{"compound": "Hf3Au2Al", "space_group": "Fd-3m", "system": "neutral Au-on-Al antisite, 24-atom cell, from the pure elements", "method": "r²SCAN+SOC", "E_f [eV]": 0.87}
{"compound": "Mo2VReTe8", "space_group": "Imm2", "system": "neutral vacant Te site (Va_Te) (site 4 of 4), 24 atoms per supercell, pure elements as reference", "method": "PBEsol", "remark": "doubtful: it includes the strain energy of another functional's geometry", "E_f [eV]": 1.77}
{"compound": "Y3Au7Ga4", "space_group": "P-1", "system": "neutral vacant Y site (Va_Y) (site 1 of 2), 28 atoms per supercell, pure elements as reference", "method": "MS0", "remark": "doubtful: it includes the strain energy of another functional's geometry", "E_f [eV]": 3.26}
{"compound": "CdHgSSe", "space_group": "P3m1", "system": "neutral vacant Hg site (Va_Hg) (next to 3 S and 1 Se), 36 atoms per supercell, pure elements as reference", "method": "r²SCAN+D4", "E_f [eV]": 2.55}